amorphous SiO2 with 4.1 OH per nm², reaction O-[C10H23Si]* + Ru(EtCp)2 → O-Ru(EtCp)* + [C10H23Si]EtCp (Ru(EtCp)2 = bis(ethylcyclopentadienyl)ruthenium) at a full inhibitor layer of (dimethylamino)dimethyl(octyl)silane (bound by SiMe2(nOct)(NMe2) + H* → SiC10H23* + C2H7N; 2.8 per nm²), 1.45 nm² cell by rev-vdW-DF2//r2SCAN+rVV10 (remark: not checked against measurements; a structure isn't fully relaxed; from a constrained structure, not a true saddle; one patch of a glass that a learned potential made; the slab has a lower form) => transition-state energy (relative to the separated reactants) 4.52 eV, activation barrier (from the adsorbed state) 5.57 eV
bare Cu(111), reaction C8H18O3P* + H2 → OctPO3H2 + H* at a full inhibitor layer of octylphosphonic acid (bound by OctPO3H2 → PC8H18O3* + ½ H2; 5.4 per nm²), 1.48 nm² cell by optB88-vdW//r2SCAN+rVV10 (remark: r2SCAN+rVV10 missed its lab check on layers' densities and losses; a higher saddle may lie on the way) => transition-state energy (relative to the separated reactants) 1.04 eV, largest barrier from a minimum on the path itself 0.63 eV
bare Ru(0001) surface, reaction Hf(NMe2)4 → C8H23HfN4* + H* (by C-H scission; Hf(NMe2)4 = tetrakis(dimethylamido)hafnium) at a full inhibitor layer of p-toluidine (bound by toluidine → C7H8N* + ½ H2; 1.9 per nm²), 1.57 nm² cell by r2SCAN+rVV10 (remark: not checked against measurements; an unconfirmed saddle) => transition-state energy (relative to the separated reactants) 0.56 eV, activation barrier (from the adsorbed state) 1.44 eV, shift of the transition-state energy by the inhibitor (inhibited less uninhibited surface, each at its best site) 4.14 eV
hydroxylated monoclinic HfO2(-111), with 2.3 terminal OH and 2.3 bridging OH per nm², reaction O-H* + HfCl4 → O-HfCl3* + HCl at a full inhibitor layer of (dimethylamino)trimethylsilane (bound by SiMe3(NMe2) + H* → SiC3H9* + C2H7N; 3.1 per nm²), less one molecule per cell,, 1.31 nm² cell by optB88-vdW//r2SCAN+rVV10 (remark: not checked against measurements; from a constrained structure, not a true saddle; the reference layer relaxed to a lower form) => transition-state energy (relative to the separated reactants) -0.90 eV, activation barrier (from the adsorbed state) 1.33 eV, shift of the transition-state energy by the inhibitor (inhibited less uninhibited surface, each at its best site) 1.27 eV
bare W(110) surface, reaction [C6H5N]H* + AlMe2(OiPr) → [C6H5N]AlMe(OiPr)* + CH4 (AlMe2(OiPr) = isopropoxodimethylaluminium) at a full inhibitor layer of aniline (bound by aniline → C6H6N* + ½ H2; 2.7 per nm²), 1.48 nm² cell by r2SCAN+rVV10 (remark: not checked against measurements) => transition-state energy (relative to the separated reactants) -0.07 eV, activation barrier (from the adsorbed state) 1.29 eV, reaction energy (from the separated reactants to the adsorbed products) -1.45 eV, reaction energy (from the separated reactants to the separated products) -1.25 eV
TiN(111), with a full layer of O in the places of the next N, and H on one O in three, carrying the product of O-H* + Ru(dmbd)(CO)3 → O-Ru(CO)3(dmbd·H)*, reaction Ru(CO)3(dmbd·H)* + H2 → RuH(CO)3* + dmbd·H2, 0.93 nm² cell by r2SCAN+rVV10 (remark: not checked against measurements; a higher saddle may lie on the way; the reference surface relaxed to a lower form) => transition-state energy (relative to the separated reactants) 0.75 eV
amorphous Al2O3 with 7.2 OH per nm², reaction MoCl5 → MoCl4* + Cl* at a full inhibitor layer of pinacolborane (bound by HBpin + H* → BC6H12O2* + H2; 2.7 per nm²), less one molecule per cell,, 1.11 nm² cell by HSE06-D3(BJ)//r2SCAN+rVV10 (remark: not checked against measurements; from a constrained structure, not a true saddle; one patch of a glass that a learned potential made; the slab has a lower form) => transition-state energy (relative to the separated reactants) -0.68 eV, activation barrier (from the adsorbed state) 0.79 eV, shift of the transition-state energy by the inhibitor (inhibited less uninhibited surface, each at its best site) 1.29 eV
bare Pt(111) surface, reaction Hf(NMe2)4 → C8H23HfN4* + H* (by C-H scission; Hf(NMe2)4 = tetrakis(dimethylamido)hafnium) at a full inhibitor layer of acetic acid (bound by AcOH → C2H3O2* + ½ H2; 7.2 per nm²), 1.67 nm² cell by optB88-vdW//r2SCAN+rVV10 (remark: not checked against measurements; an inhibitor lifts off the surface, over an unknown barrier; an unconfirmed saddle; includes a rearrangement of the surface; the inhibitors move aside, over an unknown barrier) => transition-state energy (relative to the separated reactants) 0.06 eV, activation barrier (from the adsorbed state) 0.79 eV, shift of the transition-state energy by the inhibitor (inhibited less uninhibited surface, each at its best site) 2.97 eV